Computed values

formula & system & theory & remark & mean length of the N-Hf bonds to the surface [Å] & mean Bader charge of a molecule's largest adsorbed fragment [e] & change in the cell's dipole moment from the uninhibited surface (positive if its positive end points outward) [e Å] \\
\hline
a-HfO$_2$ with a surface OH coverage of 6.7 per nm² & inhibitor layer of FC6H4NH2 (bound by FC6H4NH2 + OH* → C6H5NF* + H2O), 1.19 nm² cell, 0.8 molecules per nm² & r2SCAN+rVV10 & one patch of a glass that a learned potential made & 2.11 & -0.66 & -0.19 \\